crystal  system  method  remark  ZPE of the transition state minus that of the free gas and the empty glass [eV]  ΔE_ZPE for the reaction (starting from the free gas and the empty glass) [eV]
amorphous Nb2O5  reaction Nb-O + HF → Nb-F + H-O of one molecule with one Nb-O bond, at one 2 Å bond picked as typical, with the attacked Nb bonded to 6 O, and the leaving O to 2 Nb at an angle of 163° to the bond  r2SCAN+rVV10  a learned potential made the glass; other bonds change too; the attacked bond doesn't fully break  -0.02  0.10